Simulation summary

In$_8$P$_3$As$_5$ (Pm), Pm atomic arrangement with 54% mixed pairs; DFT-r2SCAN; total energy with respect to the Pm configuration with 46% unlike-atom pairs: -0.650 meV atom⁻¹